First-principles data

Q: What does r²SCAN give for orthorhombic Br<sub>4</sub>Fr<sub>3</sub>K (space group Cmmm) (uniaxially strained by -3% along [010]) (remark: doubtful)?
A: The harmonic mean of the directional hole effective masses is 1.195 m₀.

Task: estimate the r²SCAN result for orthorhombic O<sub>3</sub>SnSr (space group Pnma) (remark: doubtful).
Answer: harmonic mean of the directional hole effective masses 1.877 m₀

Task: estimate the GGA-PBEsol result for rhombohedral AlO<sub>6</sub>Y<sub>3</sub> (space group R3) (external pressure of 9 GPa) (remark: doubtful).
Answer: harmonic mean of the directional hole effective masses 2.058 m₀

Q: What does TASK give for rhombohedral Au<sub>3</sub>SSe<sub>3</sub>V (space group R3m)?
A: The harmonic mean of the directional hole effective masses is 0.466 m₀.